Q: What does RPBE//rev-vdW-DF2 give for the dissociation of CH2CH* into C2H2* and H* on the Si-terminated TiSi(210) surface (lattice parameters b < c < a)?
A: The barrier height from the adsorbed reactant to the transition state is 0.88 eV.

Task: estimate the HISS result for H_i at the Si3N4/GaN interface for both polarities of GaN (1.8 Å into the amorphous Si3N4 from interface 2, the N face, (000-1), of GaN against Si3N4, bonded to 1 N at charge +1, bonded to 1 Si at charge -1) (remark: one site in one model; shallow levels aren't counted; its depth differs with its charge).
Answer: thermodynamically stable charge state for E_F at the GaN valence band maximum 1 e and stable charge state at the CBM of GaN -1 e

Q: What does HSE06 on r2SCAN geometries give for an O atom (bonded to 1 In, 2 Ga and 1 Zn; 3.24 Å from the defect) at interstitial H (charge -1; as H on metal; nearest metals Zn at 1.7 Å, Zn at 1.9 Å, In at 2.2 Å, Ga at 2.7 Å and Ga at 3.1 Å) in a-InGaZnO4 cooled at a rate of 3 × 10¹² K/s (remark: such values missed their lab check; a learned potential made the glass; usually not the lowest form at this charge; includes a lasting rearrangement of the glass)?
A: The ¹⁷O quadrupole coupling constant (C_Q) is 2.81 MHz.

Q: What does PBE0-D3(BJ)//ωB97X-D3(BJ) give for the gas-phase dissociative ionization e⁻ + AlH → Al + H⁺ + 2 e⁻ (remark: not checked against measurements)?
A: The thermochemical onset at 0 K is 16.52 eV.

Q: What does r2SCAN+rVV10 give for Mn cluster with 6 atoms on Cu(111) (unreacted with the surface) (remark: this method missed its lab check)?
A: The energy of the heaped or upright form less the flat-lying form is 0.77 eV.

Q: What does BEEF-vdW on rev-vdW-DF2 geometries give for an ordered monolayer of the thiol C12H10S (R-SH → RS* + H*, R = biphenyl-4-yl, H* on a surface anion) on bare monoclinic HfO2(001) substrate (2.53 molecules per nm², 2 per cell) (remark: this kind of calculation missed its lab check; such changes were mostly too negative; includes a rearrangement of the surface)?
A: The ΔΦ (vacuum level shift, no band bending) is -0.48 eV.

Q: What does RPBE//rev-vdW-DF2 give for the reaction Rh(C2H4)2(acac)* → Rh(CH3C(O)CHC(CH2)O)(C2H4)2* + H* on Rh(211) (acac: acetylacetonate) (remark: this method puts whole depositions too far uphill)?
A: The reaction energy E_rxn, non-interacting separate adsorbates is -0.92 eV.

Q: What does LAK + Boltzmann transport with a constant mean free path give for lutetium monosilicide [#63] (r2SCAN structure, axes c < a < b) (remark: the same calculation in r2SCAN missed its lab check; so anisotropic that a polycrystal's value can lie far from the mean)?
A: The n_H(295 K) from the magnitude of the mean Hall coefficient is 10.3 ×10²² cm⁻³ and the μ_H/λ at 295 K (mean free path λ in nm) is 0.378 cm2/V·s.